MS2 predicts that AlZn3 (space group R-3m) has a computed bandgap energy of 0.00 eV. PBEsol+DMFT gives RhSbSe (space group P2_13) a computed bandgap energy of 0.85 eV.